First-principles data

When a Xe atom (bonded to Pd of the surface) of reacted XeF2 (split into Xe (on Pd) and 2 × F (on Pd)) on clean Pd(111) (at a coverage of 0.95/nm²) is calculated with r2SCAN ΔSCF on r2SCAN+rVV10 geometries (remark: its lab check passed, but had no case like this; other products may be lower), the EB(Xe 3d5/2) (EF = 0, calibrated to one experimental line) is 669.62 eV.